Calculations on an O atom (neighbours Ga at 1.87 Å (which has 4 O), Zn at 1.95 Å (4 O), Zn at 1.95 Å (3 O), Zn at 2.22 Å (5 O); 3.2 Å from the defect) at an O vacancy (charge +1; the missing O was bonded to 1 In and 2 Zn; nearest metals Zn at 1.9 Å, Zn at 2.0 Å, In at 2.7 Å, Ga at 3.6 Å and Zn at 3.6 Å) in a-InGaZnO4 model prepared by cooling at 270 K/ps with HSE06 on r2SCAN geometries (remark: not checked against measurements; a learned potential made the glass; this form is never the stable one in HSE06) yield a ¹⁷O isotropic hyperfine coupling constant of -34.6 MHz, a principal value of A(¹⁷O) with the smallest magnitude of -29.9 MHz, an intermediate-magnitude principal value of the ¹⁷O hyperfine tensor of -30.1 MHz and a largest-magnitude ¹⁷O A-tensor principal component of -43.7 MHz.